DFT results

Q: What does PBEsol ΔSCF on r2SCAN+rVV10 geometries give for a surface Mo atom (bonded to 10 Mo, and to C of the adsorbate; level with the adsorbate-free surface's top heavy atom; one of 4 alike) beside the adsorbed product of the step AlMe2* → AlMe* + Me* (earlier: AlMe3 monomer dissociates at its bond to Me) on bare Mo(110) (coverage 0.89 per nm²) (remark: its lab check passed, but had no case like this; the product may have lower forms)?
A: The Mo 3d5/2 core-electron binding energy (CEBE) from E_F on a scale anchored to one measured line is 227.75 eV and the ΔBE(Mo 3d5/2) vs. the substrate peak is -0.15 eV.